Calculated properties

At the HSE03 level, the (112̄0) Mg₂SSe surface (space group R3̄m) (slab thickness = 9.4 Å) shows an ionization potential of 5.30 eV.

According to optB86b-vdW, a sheet of Cu2STe (space group P4mm) (4 layers) has a density of states within about 0.2 eV of the Fermi level of 0.614 states/eV per atom.

According to MACE-MPA-0 (machine-learned potential), the (112̄0) Co₂PtNi₂ surface (space group R3m) (slab thickness = 7.7 Å) has a surface energy of 2.23 J/m2.

At the DFT-r2SCAN level, the (112̄0) Pb₂SSe surface (space group P3m1) (slab thickness = 10.1 Å) shows an electron affinity of 2.76 eV.

In the lab, bulk ZnS (6H, P63mc) shows a band gap of 3.84 eV. At the HSE06@PBE level, the (10-10) surface of 6H-ZnS (space group P63mc) (4.4 Å film) shows a computed band gap of 1.75 eV.

According to DFT-r2SCAN, a neutral Si-on-C antisite defect (Si_C) (4-fold site) in WSiC₂ (space group R3m) (28 atoms/cell) has a density of states within about 0.4 eV of the Fermi level of 0.412 states/eV per atom.

According to DFT-HSE06, the (100) surface of Ruddlesden–Popper Cs2CdCl4 (space group I4/mmm) (5.4 Å film) has a computed smallest direct gap of 5.261 eV.

According to DFT-PBEsol, Al substituting for Si (site 1 of 3) in Ge4Si3C (space group R3m) (1 in 12) has a density of states within about 0.4 eV of the Fermi level of 0.119 states/eV per atom.

According to DFT (LDA), CaMgCo4S8 (space group F-43m) has an energy of mixing from MgCo2S4 and CaCo2S4 in the Fd-3m structure of 6.591 meV/atom.

At the SevenNet-0+D3(BJ) (machine-learned potential) level, a C dopant on a N site (C_N) in layered hexagonal AlN (space group P6₃/mmc) (1 of 24 replaced) shows a substitution energy of 3.57 eV.

At the DFT-PBE level, the (001) orthorhombic Ca₂Sn surface (slab thickness = 9.6 Å) shows a mean distance to the nearest neighbour of 3.197 Å, a distance between the film's outermost nuclei of 8.695 Å and a shortest distance between two atoms of 3.110 Å.

At the PET-OMat-S (machine-learned potential) level, YbBiSb (space group Amm2) (remark: without LO-TO splitting) shows a highest zone-center phonon of 118 cm-1.

At the WC level, the (100) surface of Hf2Si (space group I4/mcm) (12.9 Å film) shows a density of states within about 0.2 eV of the Fermi level of 0.582 states/eV per atom.

At the HSE06@PBE level, Cd₄HfSnO₈ (space group P2/m) shows a computed band gap of 2.22 eV.

At the DFT-PBE level, the (001) surface of AuCuSn2 (space group Pnnm) (8.7 Å film) shows a mean distance to the nearest neighbour of 2.707 Å, a distance between the film's outermost nuclei of 6.662 Å and a shortest distance between two atoms of 2.661 Å.

According to DFT-PBE, half-Heusler LiZnAs (space group F4̄3m) has a volume of 17.8 Å³/atom.